First-principles data

Compound  Symmetry  Case  Method  Result
copper magnesium aluminum selenide CuMg₂AlSe₄  I4̄2m  -  r2SCAN with spin–orbit coupling  valence-band spin splitting 9 meV; spin-splitting parameter α of the valence band 0.13 eV Å; spin splitting of the conduction band 0.00 meV
NiPt3B2  C2/m  -  DFT (r2SCAN)  D(EF) 0.28 per eV per atom
Ba-Sr-Pd compound BaSrPd  Imma  -  DFT (r2SCAN)  ΔEf -0.43 eV/atom
Hf-Ir-Zn compound HfIr₃Zn₂  Cmmm  -  DFT (r2SCAN)  Hf 5d PDOS at EF (states/eV/Hf atom) 0.12; Ir 5d PDOS at EF (states/eV/Ir atom) 0.24; Zn 3d PDOS at EF (states/eV/Zn atom) 0.011
Mn5Ir  Cmmm  193Ir Mössbauer spectrum  DFT (r2SCAN)  isomer shift at Ir nuclei with respect to a metallic Ir absorber 0.88 mm/s
thallium cerium yttrium sulfide Tl₄Ce₃YS₈  R3̄m  -  r2SCAN+rVV10  energy above the convex hull 4 meV per atom; energy of cohesion 4.90 eV/atom; ρ_calc 5.97 g/cm^3; ΔHf (incl. SOC) -1.647 eV/atom
BaPt2GaSn  P4/nmm  -  DFT (r2SCAN)  Ba 5d PDOS at EF (states/eV/Ba atom) 0.65; Pt 5d PDOS at EF (states/eV/Pt atom) 0.34; Ga 4s PDOS at EF (states/eV/Ga atom) 0.042; Ga 4p PDOS at EF (states/eV/Ga atom) 0.92; Sn 5s PDOS at EF (states/eV/Sn atom) 0.075; Sn 5p PDOS at EF (states/eV/Sn atom) 0.58
europium nickel manganese oxide Eu₂NiMnO₆  P2₁/c  -  r2SCAN+U  average net Bader charge per Eu atom 2.08 e; average net Bader charge per Ni atom 1.35 e; average net Bader charge per Mn atom 1.98 e; average net Bader charge per O atom -1.25 e
NbSe₂Br₂  C2/m  -  r2SCAN+rVV10  elastic stiffness C11 72.7 GPa; elastic stiffness C12 34.1 GPa; elastic stiffness C13 5.5 GPa; elastic stiffness C22 93.8 GPa; elastic stiffness C23 9.8 GPa; elastic stiffness C33 28.7 GPa
Sr-Ca-Pt-Ga compound Sr₂CaPt₄Ga₃  P4̄m2  -  DFT (r2SCAN)  Sr 4d PDOS at EF (states/eV/Sr atom) 0.36; Ca 3d PDOS at EF (states/eV/Ca atom) 0.27; Pt 5d PDOS at EF (states/eV/Pt atom) 0.35; Ga 4s PDOS at EF (states/eV/Ga atom) 0.058; Ga 4p PDOS at EF (states/eV/Ga atom) 0.53
silver titanium selenide AgTi₃Se₆  R3̄  -  DFT (r2SCAN)  (ρλ)_max (worst transport axis) 169 ×10⁻¹⁶ Ω m²
HgCo(CO₃)₂  R3̄  -  hybrid DFT (HSE06)  largest absolute integrated magnetization in any Co atomic sphere 2.66 Bohr magnetons